DFT results

formula; space group; case; theory; remark; result
Th₄N₂Bi₂SO; C222; -; DFT-r2SCAN; -; "directional harmonic mean hole mass ⟨1/mh*⟩⁻¹ 0.254 m₀; G_Hill 31.09 GPa; VRH Young's modulus 83.20 GPa; mixing energy relative to Th₂NBiO and Th₂NBiS in the I4̄m2 structure -23.40 meV/atom; νH 0.338; longitudinal wave velocity of the polycrystalline aggregate 3.556 km s⁻¹"
Ti3V2C5; C2/m; neutral V-on-Ti antisite (site 2 of 2), 30-atom cell, from the pure elements; DFT-r2SCAN; -; E_form 1.0 eV
MgCd₃S₃Se; P3m1; (112̄0) slab, 8.3 Å film; DFT-HSE06; -; "average nearest-neighbor distance ⟨dNN⟩ 2.475 angstrom; distance between the top and bottom atomic planes of the slab 6.988 angstrom; smallest interatomic separation 2.375 angstrom"
YCuO₃; Pnma; (100) slab, 12.4 Å film; DFT-r2SCAN; -; conduction band minimum below the vacuum level 5.6 eV
Zr3GaO; Cmcm; neutral Ga vacancy, 30-atom cell, from the pure elements; DFT-PBEsol; -; E_form 3.1 eV
MgGa₂SeSTe₂; P1; -; DFT-HSE06; doubtful: it includes the strain energy of another functional's geometry; mixing energy relative to MgGa₂Se₂Te₂ and MgGa₂S₂Te₂ in the P1 structure 0.941 meV/atom
LaRhSi; P2₁3; gallium on the silicon site, 1 in 8; r²SCAN+SOC; -; electronic DOS in a window of about ±0.4 eV centered on the Fermi energy 0.494 states/eV per atom
Pt₃Cu₂; R3̄m; -; DFT-PBEsol; without LO-TO splitting; highest phonon wavenumber at q = 0 (without LO–TO splitting) 248 cm-1